crystal, space group, system, theory, remark, result
Mg₂Zn₄S₃Se₃, "Cm, No. 8", "neutral Se monovacancy (VSe) (next to 1 Mg and 3 Zn), 48-atom supercell, referenced to the pure elements", PBEsol, -, formation energy 3.42 eV
InMnF₃, "Ama2, No. 40", -, PBEsol, not the ground state; doubtful: it relaxed to a cell whose proportions differ from the given one's by over 8%, formation energy -1.91 eV per atom